First-principles data

formula  symmetry  case  theory  result
CuGaIrPd  #216  +2% (001) biaxial strain  HSE  theoretical electronic band gap 0.0 eV
BaCuSiGe2  I4mm  -  TASK  N(E) within ~0.2 eV of E$_F$ 0.165 states/eV per atom
ordered WIn$_{0.5}$Ga$_{0.5}$O$_4$  #44  pressure: 3 GPa  r²SCAN  volume per atom 11 A^3/atom
Cd3S2Se  Cmc21  -  Stillinger-Weber (force field)  volume per atom 26 A^3/atom